Simulation summary

Compound & Symmetry & System & Theory & Remark & Result \\
\hline
cubic Y2O3 & Ia-3 & N on O's site next to Si on Y's site, charge +2, on the Y site with 6 O at 2.25 to 2.33 Å, atom: Si with 3 O at 1.67 to 1.68 Å and 1 N at 1.74 Å, part of the defect & PBEsol ΔSCF on r2SCAN geometries & such values missed their lab check; the frozen core may make Si's shifts 10 to 20% too large & core-level Si 2p binding-energy shift (relative to Si on Y's site at charge +1) -0.10 eV \\
Pca2₁ Hf0.5Zr0.5O2 with 3.12% Sr on cation sites, compensated by vacancies on 1.56% of O sites & - & (001)-oriented film at +2% epitaxial strain, biaxial, one Zr16Hf15SrO63 special quasirandom structure, uniform switching in which polar layers become spacers and vice versa & HSE06 on r2SCAN+rVV10 geometries & not checked against measurements; the path passes a structure below both polar states; may be too low, as this method's own top may lie elsewhere & switching barrier 10.3 meV per formula unit \\
pristine Ir(111) & - & band of the Ir-C stretch of CH3 bonded to Ir (one mode per cell) at the reacting site after the step Pt(MeCp)Me3 → Pt(MeCp)Me2* + Me*, computational cell 1.0 nm² in area & PBEsol & other bonds also changed, which the equation doesn't show; the product may have lower forms & mean length of the stretching bonds 2.107 Å \\
amorphous Ga2O3 & - & Ga atom (bonded to 5 O; to 4 O without the defect; 2.59 Å from the defect) at interstitial H (charge -1; as a hydroxyl; nearest metals Ga at 2.4 Å, Ga at 2.6 Å, Ga at 2.6 Å, Ga at 2.7 Å and Ga at 2.8 Å) & HSE06 on r2SCAN geometries & such values missed their lab check; a learned potential made the glass; metals trap two of the electrons; includes a lasting rearrangement of the glass & quadrupole coupling C_Q of ⁷¹Ga 17.5 MHz \\
amorphous In-Ga-O with In:Ga = 3:1 & - & In atom (bonded to 5 O and 1 H; to 6 O without the defect; 2.17 Å from the defect) at an O vacancy holding two H (charge +2; as one H on metal and a hydroxyl; the missing O was bonded to 3 In and 1 Ga; nearest metals Ga at 2.0 Å, In at 2.1 Å, In at 2.2 Å, In at 2.4 Å and In at 3.6 Å) & r2SCAN & not checked against measurements; a learned potential made the glass; without the cell's charged background, about 0.2 eV higher per unit of positive charge; with the core hole its sign may differ & initial-state In 1s binding-energy shift (relative to its element's mean in the defect-free film) 0.25 eV; initial-state In 1s binding-energy shift (relative to the same atom without the defect) 0.51 eV \\
Si & Fd-3m & cleavage fracture along a (111) sheet of Fe_i defects, 1 Fe per 4 primitive in-plane unit cells (planar density 1.95 × 10¹⁴ cm⁻²), electrically neutral cell, fracture plane between layers initially 2.36 Å apart & r2SCAN & on a k-mesh that may miss the band edges & theoretical band gap (at a rigid opening of 2.2 Å) 0.44 eV \\
amorphous phase of In-Ga-Zn-O with 1:2:1 cation stoichiometry & - & O atom (bonded to 2 In and 1 Ga at 1.85 to 2.09 Å), undefected host, quenched structure no. 5 & r2SCAN & such values missed their lab check; a learned potential made the glass & quadrupole coupling C_Q of ¹⁷O 4.26 MHz; field-gradient asymmetry η 0.31 \\
gas-phase oxidative addition MoHCp(CO)2 + CH3OH → MoH2(CH3O)Cp(CO)2 & - & - & transition-state theory with Eckart tunneling on ωB97M-V//ωB97X-D3(BJ) & this method missed its lab check on rates; may be far slower at low pressure & log10 of the reaction probability per collision (100 °C, high-pressure limit) -8.0; log10 of the reaction probability per collision (200 °C, high-pressure limit) -7.5; log10 of the reaction probability per collision (300 °C, high-pressure limit) -7.2; log10 of the reaction probability per collision (400 °C, high-pressure limit) -6.9 \\
Ge & - & Sb(Ge)-v(Ge) associate, defect charge -1, spin quantum number S = 1, quasi-C3v symmetry, lattice fixed at experiment & PBEsol on HSE06 geometries & the ground state is unsure; probably depends on the cell's size & net spin on all the Ge atoms 1.99 electrons; net spin on all the Sb atoms 0.01 electrons \\
the reaction Ru(C6H6)(chd)* → Ru(C6H6)* + chd* on Ru(10-15) precovered with 5.9 CO per nm² & - & 1.69 nm² cell, chd: 1,3-cyclohexadiene & rev-vdW-DF2 & the barrier may be too high, as the path starts above the reactants' lowest state; DFT didn't follow the whole path & Ru-C distance in the transition state (breaking bond) 2.16 Å; magnitude of the transition state's imaginary frequency (rigid slab) 96 cm-1; net Bader charge on the adsorbate in the transition state -0.19 e; zero-point correction to the forward barrier -0.07 eV \\
4-layer GaS with AbbA CaaC AccA CbbC stacking & - & stacking written from the bottom layer up, anion sites capitalized & r2SCAN+rVV10 & not checked against measurements & interlayer binding energy (per interface) 15.58 meV/Å²; electrostatic potential step (vacuum above minus below) 0.0 mV; out-of-plane 2D polarization (positive upward) 0.000 pC/m \\
tetragonal GeO2 & - & W(Ge) & r2SCAN & this charge state isn't settled & Bader charge of the W atom (defect charge +2) 3.23 e; Bader charge of the W atom (defect charge +1) 2.89 e; Bader charge of the W atom (defect charge 0) 2.51 e \\
Mo/Au(111) (single adatom, 3% biaxial compression) & - & - & r2SCAN+rVV10 & this method missed its lab check on metal adatoms; the adatom is metastable, as it's lower once it enters or rearranges the surface & adsorption energy from the free atom (negative if bound) -2.576 eV \\
freestanding Hf0.5Zr0.5O2 membrane with (101) faces and 8 cation layers, derived from the monoclinic P21/c polymorph & - & layered Hf/Zr ordering, 3 adsorbed H2O per face, 41 Å² surface cell & r2SCAN+rVV10 & this method missed its lab check & surface energy (mean of both faces, relative to the crystal and free H2O at 0 K) 0.08 J/m2; energy change from the bare film (per H2O taken up, negative if favorable) -1.654 eV \\
Ba-doped antipolar orthorhombic Pbca Hf0.5Zr0.5O2 with 3.12% Ba on the cation sites and 1.56% charge-compensating O vacancies on the O sites & - & εxx = εyy = +2% referred to the polar phase's (111) plane, this phase's own lowest-energy orientation, one SQS realization, Zr16Hf15BaO63 & r2SCAN+rVV10 & not checked against measurements & shortest edge of the pseudocubic cell 5.079 Å; middle edge of the pseudocubic cell 5.137 Å; longest edge of the pseudocubic cell 5.310 Å \\
4H-SiC & P63mc & interstitial Ru, 4H polytype, charge -1, spin 1/2, about C1 symmetry, nucleus: Si with 4 C at 1.86 to 2.00 Å and 1 Ru at 2.29 Å, 2.29 Å from the atom with the most spin & HSE06 & the isotropic part lacks core polarization & principal ²⁹Si hyperfine value (smallest in size) 12.6 MHz; principal ²⁹Si hyperfine value (middle in size) 13.8 MHz; principal ²⁹Si hyperfine value (largest in size) 14.8 MHz \\
Ni3Al & Pm-3m & He(i) migration, helium pressure of 1 bar, dilute limit assumed, ignoring compound formation & r2SCAN + harmonic transition-state theory & not checked against measurements; run without spin, though r2SCAN would give the crystal moments & log10 of the permeability in atoms/(m s) (100 °C) -51.0; log10 of the permeability in atoms/(m s) (400 °C) -20.6; log10 of the permeability in atoms/(m s) (800 °C) -6.4 \\
monoclinic ZrO2 & - & N(O), O site in a shell of 3 Zr, mean radius 2.09 Å, charge states 0 and -1 with net moments of 1 μB and 0 μB respectively, the -1 state being metastable & HSE06 & one charge is never the lowest (negative U) & mass-weighted displacement ΔQ between the charge states (0/-1) 2.17 amu^½ Å; largest displacement of an atom between the charge states (0/-1) 0.14 Å \\
zincblende ZnO with 4.17% Hf and 4.17% charge-compensating vacancies on the cation sublattice & - & cell and ions relaxed to zero stress, single Zn44Hf2O48 SQS cell & r2SCAN+rVV10 & not checked against measurements & energy relative to the wurtzite phase 0.7 meV per formula unit \\
the aqueous cleavage of the Zr-O bond of Zr(OH)3-OZr(OH)3 (a cluster model of ZrO2) by OH⁻ & - & 2 further explicit waters, etchant at 1 mol/L, hydrolysis & PBE0-D3(BJ)/SMD//B3LYP-D4 & this method missed its lab check; the change with temperature is unreliable; the metal has fewer neighbors than in many solids, so may react far more easily than its film; the metal may hold too few waters; ωB97M-V's barriers on metals are below measured ones; forms with a further bridge, which can be much lower, were left out & log10 of the Eyring rate per bond in s⁻¹ (80 °C, 1 mol/L of etchant) 6.6 \\
the gas-phase abstraction Ti(CH3)Cl3 + NH2 → Ti(CH2)Cl3 + NH3 & - & - & ωB97M-V//ωB97X-D3(BJ) & - & Eckart tunneling factor at the highest transition state (100 °C) 7.9; Eckart tunneling factor at the highest transition state (200 °C) 3.5; Eckart tunneling factor at the highest transition state (300 °C) 2.4; Eckart tunneling factor at the highest transition state (400 °C) 1.9 \\
reaction Hf(N(CH3)2)2(Cp)* → Hf(N(CH3)2)(Cp)* + N(CH3)2* on Si-terminated HfSi(210) (axes b < c < a) & - & - & rev-vdW-DF2 & this method puts whole depositions too far uphill & reaction energy (each species adsorbed separately) 0.41 eV \\
amorphous In-Ga-O with In:Ga = 1:2 & - & 29 O atoms (those within 4 Å of the defect) at an O vacancy with two H 3.5 and 4.1 Å away (charge 0; as two H on metals; the missing O was bonded to 1 In and 2 Ga; the metals nearest to the vacant site are Ga at 2.0 Å, In at 2.0 Å, Ga at 2.3 Å, In at 3.0 Å and In at 3.5 Å) & r2SCAN & not checked against measurements; a learned potential made the glass & mean initial-state O 1s binding-energy shift (relative to the same atoms without the defect) 0.03 eV \\
hydroxylated monoclinic HfO2(001), with 7.6 bridging OH per nm² & - & reaction O-H* + O-Ta(NMe2)4* → (O)2Ta(NMe2)3* + HNMe2 (later ligand exchange; following O-H* + Ta(NMe2)5 → O-Ta(NMe2)4* + HNMe2; the grafted Ta is bonded to two O and one OH of the surface), simulation box cross-sectional area: 1.06 nm2 & r2SCAN+rVV10 & - & H-N distance at the transition state (a bond that the reaction forms) 1.48 Å; O-H distance at the transition state (a bond that the reaction breaks) 1.11 Å; Hf-N distance at the transition state (a bond that the reaction breaks) 2.28 Å; Ta-N distance at the transition state (a bond that the reaction breaks) 3.74 Å; lower bound on the transition state's imaginary frequency 653 cm-1 \\
aqueous conversion of [Mn(C2H4NO2)2(H2O)2] (distorted octahedral, sextet, ligand bound by 2 amine N and 2 carboxyl O) to [Mn(C2H4NO2)2(H2O)3] (octahedral, sextet, ligand bound by 1 amine N and 2 carboxyl O) & - & balanced by liquid water; ligand, in any protonation state: glycinate & ωB97M-V/SMD//B3LYP-D4 with no outer waters & not checked against measurements & standard Gibbs energy change at 25 °C 19.8 kJ/mol \\
ferroelectric Pca2_1 HfO2(001) film sandwiched between Pd(111) electrodes under short-circuit conditions & - & 8-cation-layer monodomain film, abrupt interfaces, face-centered cubic palladium strained to match, cubic fluorite as the polarization reference & TASK on r2SCAN+rVV10 geometries & the same calculation in r2SCAN+rVV10 missed its lab check; the electrode is strained by up to 5.3%; an electrode reconstructed; includes any change in the interface's bonding & change in the electron barrier on polarization switching (pointing away from the electrode minus toward it) -0.78 eV \\
Ru at the Rh(111)/3C-SiC(111) coincidence interface with Si-terminated SiC & - & 1 solute per 0.75 nm², 4:3 surface unit cell match, twist angle 30°, SiC strain 0.7% and 0.7% & PBEsol & the same calculation in r2SCAN missed its lab check; an idealized interface, with no sites tried inside the SiC; the conductor would break within itself first & Rice-Wang change in the work of separation per solute atom (negative if embrittling) (solute on the Rh fracture surface) -0.11 eV \\
HfSiO4 & I41/amd & Sr on Hf's site & DD-RSH-CAM & a charge may not be stable & transition level above valence band (0/-1) 1.86 eV; transition level below conduction band (0/-1) 7.03 eV; transition level above valence band (-1/-2) 2.01 eV; transition level below conduction band (-1/-2) 6.88 eV \\
Ni(111) bearing 1.2 terrace I per nm² & - & etch step *Ni + *I → NiI(g) (the Ni is an adatom, and takes I from the terrace), periodic surface cell, 0.83 nm² in area & RPBE//r2SCAN+rVV10 & not checked against measurements; the open-shell product is less sure & reaction energy (to the separated products) 2.54 eV; desorption energy of the gaseous product 2.56 eV; desorption energy of the gaseous product (from its lowest adsorbed form found) 2.66 eV \\
θ-Al2O3 & C2/m & v(Al)-H(i) associate, charge -1, spin 1/2, on the Al site with 4 O at a mean 1.77 Å, about Cs symmetry, nucleus: Al with 4 O at 1.75 to 1.80 Å, 3.13 Å from the atom with the most spin, mean of 2 alike & PBEsol on HSE06 geometries & the isotropic part lacks core polarization & isotropic ²⁷Al hyperfine coupling a -1.30 MHz; axial ²⁷Al hyperfine coupling b (A∥ = a + 2b) 0.50 MHz \\
bare Cu(100) surface & - & N atom (in N2; bonded to N) of reacted N2O (split into N2 (on Cu) and O (on Cu)), at a coverage of 0.99/nm² & r2SCAN ΔSCF on r2SCAN+rVV10 geometries & other products may be lower & core-level N 1s binding energy (from the Fermi level, calibrated to one measured line) 399.66 eV \\
NiCl2 (10-14) with one NiCl2 unit added & - & reaction Ni(OCH3)* + Cl* + CH3OH(g) → Ni(OCH3)2* + HCl(g) at the added Ni atom (originally bonded to 4 Cl), periodic surface cell, 1.44 nm² in area & r2SCAN+rVV10 & not checked against measurements & reaction energy of the ligand's uptake 0.30 eV \\